DFT results

SrFeO4 (I41/amd) | r²SCAN | enthalpy of formation: -1.8 eV atom⁻¹
cesium scandium zirconium telluride CsSc6Zr3Te12 (P-62m, hexagonal) | r2SCAN+rVV10 | enthalpy of formation: -1.3 eV atom⁻¹
zirconium titanium tin oxide ZrTiSn2O6 (R3, rhombohedral) | HSE | enthalpy of formation: -2.5 eV atom⁻¹
intermetallic PdPt4 (R-3m, rhombohedral) | r²SCAN | enthalpy of formation: 0.0 eV atom⁻¹
Hf3Pb2C2 (P-3m1) | r²SCAN | enthalpy of formation: -0.6 eV atom⁻¹
Li3VO4 (I-42m) | GGA-PBEsol | enthalpy of formation: -2.4 eV atom⁻¹
MnP-type tungsten phosphide (Pnma, orthorhombic) | HSE | enthalpy of formation: -0.4 eV atom⁻¹
intermetallic Ca2NiPd2 (Immm, orthorhombic) | r²SCAN | enthalpy of formation: -0.5 eV atom⁻¹